First-principles data

| compound | case | functional | remark | electron-impact ionization rate coefficient (Maxwellian electrons, kT = 2 eV) [m³/s] | electron-impact ionization rate coefficient (Maxwellian electrons, kT = 3 eV) [m³/s] | electron-impact ionization rate coefficient (Maxwellian electrons, kT = 5 eV) [m³/s] | electron-impact ionization rate coefficient (Maxwellian electrons, kT = 10 eV) [m³/s] |
|---|---|---|---|---|---|---|---|
| gaseous RhF4 | name: rhodium tetrafluoride | binary-encounter-Bethe (BEB) theory on G0W0 levels//ωB97X-D3(BJ) | not checked against measurements | 3.1e-17 | 4.9e-16 | 5.4e-15 | 4.1e-14 |
| gaseous W(PF3)3 | name: tris(trifluorophosphine)tungsten | binary-encounter-Bethe (BEB) theory on G0W0 levels//ωB97X-D3(BJ) | not checked against measurements | 7.8e-16 | 5e-15 | 2.8e-14 | 1.4e-13 |
| gaseous Ta(OH)3 | name: trihydroxotantalum | binary-encounter-Bethe (BEB) theory on G0W0 levels//ωB97X-D3(BJ) | not checked against measurements | 2.2e-15 | 8.5e-15 | 3.1e-14 | 1.1e-13 |
| gaseous CF2Br2 | name: dibromodifluoromethane | binary-encounter-Bethe (BEB) theory on G0W0 levels//ωB97X-D3(BJ) | not checked against measurements | 2.1e-16 | 2e-15 | 1.4e-14 | 7.6e-14 |
| gaseous BH3(SMe2) | name: (dimethyl sulfide)trihydridoboron | binary-encounter-Bethe (BEB) theory on G0W0 levels//ωB97X-D3(BJ) | not checked against measurements | 3e-16 | 2.7e-15 | 1.8e-14 | 9.6e-14 |
| gaseous RhCp(C2H4)2 | name: (cyclopentadienyl)bis(ethylene)rhodium | binary-encounter-Bethe (BEB) theory on G0W0 levels//ωB97X-D3(BJ) | not checked against measurements | 1.8e-15 | 1.1e-14 | 5.5e-14 | 2.5e-13 |
| gaseous TaO(NH2) | name: amidooxotantalum | binary-encounter-Bethe (BEB) theory on G0W0 levels//ωB97X-D3(BJ) | not checked against measurements; spin-contaminated | 1e-15 | 5.2e-15 | 2.3e-14 | 8.8e-14 |
| gaseous NHCl2 | name: dichloroamine | binary-encounter-Bethe (BEB) theory on G0W0 levels//ωB97X-D3(BJ) | not checked against measurements | 1.7e-16 | 1.6e-15 | 1.1e-14 | 6.1e-14 |
| gaseous MnCl(CO)2 | name: dicarbonylchloromanganese | binary-encounter-Bethe (BEB) theory on G0W0 levels//ωB97X-D3(BJ) | not checked against measurements | 5e-16 | 3.2e-15 | 1.8e-14 | 8.9e-14 |
| gaseous Mo(C2H4)(CO) | name: carbonyl(ethylene)molybdenum | binary-encounter-Bethe (BEB) theory on G0W0 levels//ωB97X-D3(BJ) | not checked against measurements; a ground state's spin is unsure | 1.7e-15 | 8.6e-15 | 3.8e-14 | 1.5e-13 |
| gaseous Fe(CO)3(PH3) | name: tricarbonyl(phosphine)iron | binary-encounter-Bethe (BEB) theory on G0W0 levels//ωB97X-D3(BJ) | not checked against measurements; a ground state's spin is unsure | 8e-16 | 4.5e-15 | 2.4e-14 | 1.2e-13 |
| gaseous BCl3(PMe3) | name: trichloro(trimethylphosphine)boron | binary-encounter-Bethe (BEB) theory on G0W0 levels//ωB97X-D3(BJ) | not checked against measurements | 6e-16 | 5.2e-15 | 3.5e-14 | 1.8e-13 |
| gaseous OCH2CF3 | name: 2,2,2-trifluoroethoxyl radical | binary-encounter-Bethe (BEB) theory on G0W0 levels//ωB97X-D3(BJ) | not checked against measurements | 3.4e-17 | 4.6e-16 | 4.8e-15 | 3.7e-14 |
| gaseous WPhCl5 | name: pentachloro(phenyl)tungsten | binary-encounter-Bethe (BEB) theory on G0W0 levels//ωB97X-D3(BJ) | not checked against measurements | 9.7e-16 | 8e-15 | 5.2e-14 | 2.7e-13 |
| gaseous SnMeEt | name: ethyl(methyl)tin | binary-encounter-Bethe (BEB) theory on G0W0 levels//ωB97X-D3(BJ) | not checked against measurements | 9e-16 | 5.4e-15 | 2.8e-14 | 1.2e-13 |
| gaseous SnF2(NH2) | name: amidodifluorotin | binary-encounter-Bethe (BEB) theory on G0W0 levels//ωB97X-D3(BJ) | not checked against measurements | 1.3e-16 | 1.2e-15 | 8.7e-15 | 5e-14 |